Task: estimate the MS-B86bl result for MnCo2Se6 (C2/m) (remark: doubtful: it includes the strain energy of another functional's geometry).
Answer: ΔE<sub>f</sub> -0.3 eV per atom

Q: What does DFT (PBEsol) give for BaSr<sub>2</sub>Fe<sub>2</sub>SnO<sub>9</sub> (P-3m1, No. 164)?
A: The ΔE<sub>f</sub> is -2.1 eV per atom.

Q: What does rMS-RPBEl give for TiRu<sub>3</sub>P<sub>2</sub> (Pmc2<sub>1</sub>, No. 26) (remark: doubtful: it includes the strain energy of another functional's geometry)?
A: The ΔE<sub>f</sub> is -0.8 eV per atom.

Q: What does DFT (LDA) give for BaGa<sub>2</sub>Si<sub>2</sub> (Cmcm, No. 63) (remark: doubtful: it includes the strain energy of another functional's geometry)?
A: The ΔE<sub>f</sub> is -0.3 eV per atom.

Q: What does DFT (PBEsol) give for Mg2SnO4 (Cmc21)?
A: The ΔE<sub>f</sub> is -2.3 eV per atom.

Q: What does SCAN give for Pb<sub>3</sub>CdSSe<sub>3</sub> (Imm2, No. 44) (remark: doubtful: it includes the strain energy of another functional's geometry)?
A: The ΔE<sub>f</sub> is -0.6 eV per atom.

Task: estimate the DFT (PBEsol) result for monoclinic In<sub>2</sub>Ge<sub>2</sub>O<sub>7</sub>.
Answer: ΔE<sub>f</sub> -1.7 eV per atom

Q: What does RPA@r2SCAN give for ZrRu (Cmcm)?
A: The ΔE<sub>f</sub> is -0.5 eV per atom.
Experimentally, ZrRu (Pm-3m) has a formation enthalpy of -150 kJ/mol (calorimetry).

Task: estimate the DFT (PBEsol) result for Ti<sub>2</sub>NbCo<sub>4</sub>Ag (P2/m, No. 10).
Answer: ΔE<sub>f</sub> -0.2 eV per atom

Task: estimate the hybrid DFT (HSE06) result for Ti6V2CN3 (Cm).
Answer: ΔE<sub>f</sub> -1.1 eV per atom

Task: estimate the PET-MAD-S 1.6+D3(BJ) (machine-learned potential) result for Cs<sub>2</sub>Sb (Pnma, No. 62).
Answer: ΔE<sub>f</sub> -0.6 eV per atom

Task: estimate the hybrid DFT (HSE06) result for Ni<sub>3</sub>Co<sub>2</sub>Pt (Pm, No. 6) (remark: doubtful: it includes the strain energy of another functional's geometry).
Answer: ΔE<sub>f</sub> -0.2 eV per atom

Task: estimate the optB88-vdW result for NbSn3S8 (C2/m).
Answer: ΔE<sub>f</sub> -0.6 eV per atom

Q: What does DFT (r2SCAN) give for Pb2ZnReO6 (I4/m)?
A: The ΔE<sub>f</sub> is -1.5 eV per atom.

Q: What does DFT (PBEsol) give for Nb<sub>2</sub>WRh<sub>3</sub>Al<sub>6</sub> (Cmmm, No. 65)?
A: The ΔE<sub>f</sub> is -0.6 eV per atom.

Q: What does r2SCAN+D3(BJ) give for an atomically thin sheet of Ta<sub>2</sub>W<sub>2</sub>MoS<sub>10</sub> (Cm, No. 8) (1-layer-thick film)?
A: The ΔE<sub>f</sub> is -1.0 eV per atom.

Q: What does DFT (PBEsol) give for Pb4SeS2 (C2/m)?
A: The ΔE<sub>f</sub> is -0.4 eV per atom.

Q: What does PET-OMAD-S (machine-learned potential) give for Y<sub>4</sub>CTe<sub>2</sub> (C2/m, No. 12)?
A: The ΔE<sub>f</sub> is -1.0 eV per atom.

Q: What does DFT (PBEsol) give for CaRu<sub>2</sub>CP (Cmcm, No. 63)?
A: The ΔE<sub>f</sub> is -0.5 eV per atom.

Q: What does mBEEF give for BaAsP<sub>2</sub> (P-1, No. 2)?
A: The ΔE<sub>f</sub> is -0.8 eV per atom.

Q: What does SOGGA give for Rh<sub>2</sub>Sn (Pnma, No. 62) (remark: doubtful: it includes the strain energy of another functional's geometry)?
A: The ΔE<sub>f</sub> is -0.4 eV per atom.

Task: estimate the SOGGA result for Pd<sub>4</sub>Pt<sub>4</sub>SiGe<sub>3</sub> (I4mm, No. 107).
Answer: ΔE<sub>f</sub> -0.6 eV per atom

Q: What does DFT (r2SCAN) give for Au<sub>6</sub>Ag<sub>5</sub>Sn (C2/m, No. 12)?
A: The ΔE<sub>f</sub> is 0.0 eV per atom.

Q: What does DFT (PBEsol) give for AgAuAl<sub>2</sub>O<sub>4</sub> (P-6m2, No. 187)?
A: The ΔE<sub>f</sub> is -2.0 eV per atom.

Q: What does PET-OMat-S (machine-learned potential) give for PdPt<sub>5</sub>Ge<sub>3</sub> (Amm2, No. 38)?
A: The ΔE<sub>f</sub> is -0.4 eV per atom.

Q: What does MS-PBEl give for Fe<sub>5</sub>CoAl<sub>6</sub> (Cmmm, No. 65) (remark: doubtful: it includes the strain energy of another functional's geometry)?
A: The ΔE<sub>f</sub> is -0.4 eV per atom.

Q: What does DFT (PBEsol) give for CsRbVF<sub>2</sub>Br<sub>4</sub> (I-4m2, No. 119)?
A: The ΔE<sub>f</sub> is -1.9 eV per atom.

Q: What does DFT (r2SCAN) give for MgHgTe<sub>2</sub> (C2/c, No. 15)?
A: The ΔE<sub>f</sub> is -0.6 eV per atom.

Q: What does DFT (PBEsol) give for Sc<sub>2</sub>Ag<sub>2</sub>C (R-3m, No. 166)?
A: The ΔE<sub>f</sub> is -0.3 eV per atom.

Q: What does r2SCAN+rVV10 give for HfRhNiSn (F-43m, No. 216)?
A: The ΔE<sub>f</sub> is -0.6 eV per atom.

Q: What does BEEF-vdW give for TiMn<sub>2</sub>Co<sub>6</sub>As<sub>6</sub> (R-3, No. 148) (remark: doubtful: it includes the strain energy of another functional's geometry)?
A: The ΔE<sub>f</sub> is -0.2 eV per atom.

Q: What does rev-vdW-DF2 give for Pd7Cu4Ga (P-3m1) (remark: doubtful: it includes the strain energy of another functional's geometry)?
A: The ΔE<sub>f</sub> is -0.2 eV per atom.